Calculated properties

Calculations on Mn1 O6 Rh1 Sn1 [P4₂nm] with r2SCAN+U yield an electrons per atom (filled shells, Mn 3d) of 4.8, a band centre from the valence band top (filled shells, Mn 3d) of -4.91 eV, an electrons per atom (filled shells, Rh 4d) of 6.9, a band centre from the valence band top (filled shells, Rh 4d) of -3.52 eV, an electrons per atom (filled shells, Sn 5s) of 0.6 and a band centre from the valence band top (filled shells, Sn 5s) of -7.51 eV. With r²SCAN, we obtain for La2 Pd1 Sn1 [Amm2] a volume of 29.4 Å³ per atom. Calculations on MnFe2Ru [I4/mmm] with r²SCAN yield an electrons per atom (filled shells, Mn 3d) of 5.6, a band centre from the Fermi level (filled shells, Mn 3d) of -3.08 eV, an electrons per atom (filled shells, Fe 3d) of 6.6, a band centre from the Fermi level (filled shells, Fe 3d) of -2.93 eV, an electrons per atom (filled shells, Ru 4d) of 7.6 and a band centre from the Fermi level (filled shells, Ru 4d) of -2.56 eV. With r2SCAN+SOC, we obtain for NiRh4AuGa2 [P4/mmm] a magnetic anisotropy constant of -0.88 MJ/m³, a magnetic anisotropy energy of -0.61 meV per magnetic atom and a spin magnetisation of 0.29 T.